Calculated properties

According to transition-state theory on rev-vdW-DF2//r2SCAN+rVV10, the etch step ClF3(g) → ClF2 (near the surface, with no covalent bond to it) + F (on 1 C), where the ClF2 is held as an anion (ClF3 breaking its Cl-F bond) on free sheet of graphene (surface unit cell of 1.30 nm²) (remark: not checked against measurements) has a log₁₀ k at 25 °C (k in s⁻¹, from the initial state) of 9.0, a log₁₀ k at 250 °C (k in s⁻¹, from the initial state) of 10.7 and a log₁₀ k at 600 °C (k in s⁻¹, from the initial state) of 11.5.
At the transition-state theory on HSE06-D3(BJ)//r2SCAN+rVV10 with a CCSD(T) cluster correction level, the reaction SnCl2(g) + H* → SnHCl2* (insertion in a surface bond) at a surface Ge atom next to Ge on H-terminated Si(001)-(2×1) (2.36 nm² surface cell) (remark: not checked against measurements) shows a base-10 log of the elementary-step rate constant, in s⁻¹, from the adsorbed initial state at 800 °C of 6.0 and a base-10 log of the elementary-step rate constant, in s⁻¹, from the adsorbed initial state at 1000 °C of 7.1.
At the transition-state theory on ωB97M-V//r2SCAN+rVV10 level, the etch step *Hf + *OH + HF(g) + H2O(g) → *Hf-F + H2O(g) + H2O(g) (HF turning OH into H2O, with H2O as the proton's relay) on aminated monoclinic HfO2(001), with 3.8 bridging NH2 and 3.8 bridging OH per nm² (surface unit cell of 1.06 nm²) (remark: not checked against measurements; a barrierless path may exist; the products lie above the transition state; the surface is metastable, as it has a lower form) shows a log10 of the kinetic constant in s⁻¹ for the adsorbed molecule passing over the barrier at 25 °C of 10.3, a log10 of the kinetic constant in s⁻¹ for the adsorbed molecule passing over the barrier at 250 °C of 11.1 and a log10 of the kinetic constant in s⁻¹ for the adsorbed molecule passing over the barrier at 600 °C of 11.5.
At the transition-state theory on r2SCAN+rVV10 level, the reaction Cl* + H* → HCl(g) (recombinative desorption; both atoms leave one Si atom) with both atoms from the first of two neighbouring top atoms that aren't dimerised (SiH-Cl and SiH-H) on otherwise H-saturated Si(001)(2×1) (surface cell area 2.36 nm²) (remark: this method missed its lab check on barriers) shows a decadic logarithm of the kinetic constant for passing over the barrier, k in s⁻¹, at 400 °C of -5.7, a decadic logarithm of the kinetic constant for passing over the barrier, k in s⁻¹, at 600 °C of -1.2, a decadic logarithm of the kinetic constant for passing over the barrier, k in s⁻¹, at 800 °C of 1.6 and a decadic logarithm of the kinetic constant for passing over the barrier, k in s⁻¹, at 1000 °C of 3.6.